Compound & Case & Method & Ge-Si bond length of the newly formed bond in the product [Å] \\
\hline
otherwise H-covered Si(001)-2×1 & reaction GeH3* + H* → GeH2* + H2(g) (elimination from an adsorbed fragment; the group's H leaves with the other site's H, and its Ge atom bonds to that site) at the two atoms of one dimer (Si-GeH3 and Si-H), 2.36 nm² cell & r²SCAN+rVV10 & 2.38 \\